First-principles data

- yttrium hafnium oxide (Y2HfO5) (space group #63), (011) slab: DFT (r2SCAN) surface energy γ 1.13 J/m²
- In2Mo3O12 (space group Pbcn): r2SCAN+U ρ 3.74 g/cc, ΔE vs. competing phases -34 meV per atom
- nickel tantalum oxide (NiTa2O6) (space group #136), (100) slab: DFT (r2SCAN) surface energy γ 1.36 J/m²
- CdCoP2O7 (space group #5): r2SCAN+U shear elastic modulus 50 GPa, Young's modulus E 133 GPa
- GeV2O6 (space group #2), temperature: 300: hybrid DFT (HSE06) (remark: without scattering by spins) HSE06 BTE lattice thermal conductivity κL in the best-conducting direction at 300 K 19.24 W/m-K, average isotopically pure lattice thermal conductivity at 300 K (BTE, HSE06) 12.85 W/m-K, κph(300 K) along a from HSE06 Boltzmann transport calculations 18.84 W/m-K, b-axis lattice thermal conductivity at 300 K (HSE06, phonon BTE) 9.08 W/m-K, lattice thermal conductivity along the c axis at 300 K (BTE, HSE06) 10.60 W/m-K
- lutetium tungsten oxide (Lu2WO6) (space group #13): hybrid DFT (HSE06) computed smallest direct gap 4.75 eV, computed fundamental gap including spin–orbit effects 4.66 eV
- Cu7Ga intermetallic (space group #225): DFT (r2SCAN) shear elastic modulus 52 GPa, Young's modulus E 141 GPa
- lanthanum manganese gallium oxide (LaMnGaO5) (space group #55): r2SCAN+U max. atomic moment 2.62 μB, saturation magnetisation μ_0M_s 0.00 T, ferromagnetic stabilization energy relative to the lowest competing magnetic order -5 meV per magnetic atom
- BaCaMg intermetallic (space group #139): DFT (r2SCAN) formation enthalpy 0.00 eV/atom
- ordered Hf0.8Zr0.2N (space group #166): DFT (r2SCAN) r2SCAN square-wire resistivity ρ (w = 8 nm, T = 300 K) 26.6 micro-ohm cm
- alpha-Al2O3 (space group #167): a photodiode's simulation (drift-diffusion, with HSE06's gap and AMSET on r2SCAN's bands) (remark: for evenly absorbed light, since the calculation absorbs none) photodiode 3 dB bandwidth 3.04 GHz, saturation photocurrent density 758.6 A/cm²
- yttrium bismuth telluride (Y4BiTe7) (space group #115), (111) slab: r2SCAN+rVV10 E_vac − EF 4.26 eV